Calculated properties

Within r2SCAN with HSE06 band edges, a Ca vacancy defect in CaMgAsO$_{4}$F [C2/c] is found to have a ZPL of the conduction-band-to-defect transition (initial charge state -1) of 3.99 eV, a reorganisation energy λ for electron capture by a centre of charge -1 of 1.61 eV, an average phonon energy for electron capture in charge state -1 of 59 meV, a lower bound on the electron–phonon coupling strength (Huang–Rhys S) for electron capture at defect charge -1 of 27.2, a classical electron capture barrier for charge state -1 of 0.88 eV and a photoluminescence peak energy for radiative recombination of a conduction-band electron with the defect in charge state -1 of 2.38 eV.
Within r2SCAN with HSE06 band edges, WSnCu$_{6}$Se$_{8}$ [F-43m] is found to have a p-type limit of E$_{F}$ − E$_{V}$ of -0.41 eV and an n-type pinning energy below the conduction band minimum of -0.30 eV.
Within r2SCAN+rVV10 with HSE06 band edges, a Se atom occupying a Cl lattice site in C$_{10}$Cl$_{8}$ [P2$_{1}$/c] (site 4e at 0.47 0.5 0.16) is found to have a N$_{unpaired}$ (q = 0) of 1 and a N$_{unpaired}$ (q = -1) of 0.00.
Within r2SCAN+U+rVV10, Fe2Cl3F [C2/m] is found to have an atomic volume of 21.4 Å³/atom.
A neutral Ge vacancy defect in Fe$_{6}$MnGe$_{6}$ [P6/mmm] (site 2c at 1/3 2/3 0, Ge-rich) was studied in DFT-r2SCAN (remark: ends as Mn on Ge's site beside a vacancy of Mn), where its formation enthalpy equals 0.87 eV.
Zn vacancy in ZnBeGe2N4 [I-4] was studied in r2SCAN with HSE06 band edges, where its (1-/2-) double acceptor level above the valence band equals 1.76 eV and its (1-/2-) double acceptor level below the conduction band equals 2.07 eV.
A randomly mixed alloy of Fe$_{0.5}$Y$_{0.5}$Pd$_{3}$ [Pm-3m] was studied in DFT-r2SCAN, where its mean nearest-neighbour Fe–Pd distance equals 2.77 Å and its mean nearest-neighbour Y–Pd distance equals 2.87 Å.
Within DFT-r2SCAN, a dilute Mn dopant in ThCr2Si2-type Ru$_{2}$BaAs$_{2}$ (remark: it replaces Ru) is found to have a solution energy at the solubility limit of 0.85 eV, a solute misfit volume of -0.9 Å³ per solute atom and a solute magnetic moment of 3.4 Bohr magnetons.